## C6H9F6NdO9 in P-1
r2SCAN+rVV10 results
electron band mass: 3.00 m0

## Cs8As2Se in Immm
r2SCAN results
r2SCAN band gap without spin-orbit coupling: 0.74 eV

## Ga16Ru7Hf6 in Fm-3m
r2SCAN results
nearest-neighbour bond length d(Ru–Ga): 2.51 angstrom
nearest-neighbour bond length d(Hf–Ga): 2.78 angstrom

## Sr2Bi3V3O14 in P-1
r2SCAN results
number of electrons in occupied 2p states per O atom: 4.9
centroid of the occupied O 2p PDOS (E_VBM = 0): -2.22 eV

## TlCuNpSe3 in Cmcm
r2SCAN+rVV10 shifted to the HSE06 gap results
na(589 nm): 3.50
refractive index along the b axis at 589 nm: 3.03
refractive index n in the crystallographic c direction at λ = 589 nm: 3.81

## W2CrAlO8 in P2/c
r2SCAN+U results
mean Al Bader volume: 3.3 Å3
mean Cr Bader volume: 7.7 Å3
mean W Bader volume: 9.6 Å3
mean O Bader volume: 11.7 Å3

## IrErGe2 in Immm
r2SCAN results
bare Drude plasma energy: 3.37 eV
unscreened plasma energy (minimum over polarisation directions): 2.45 eV
lowest plasmon energy: 18.15 eV
solar absorptance of an opaque sample: 51 %
T_vis of a 10 nm film: 30 %
hyperbolic spectral bandwidth Δ(ħω): 0.00 eV

## C6H15N3O7 in C2/c
r2SCAN+rVV10 results
electron density-of-states effective mass: 20 m0
conduction-band effective DOS at 300 K: 2.3e+21 cm^-3
gap to the next-higher conduction band: 0.00 eV
hole eff. mass: 31 m0
hole DOS effective mass: 22 m0
effective DOS Nv (T = 300 K): 2.6e+21 cm^-3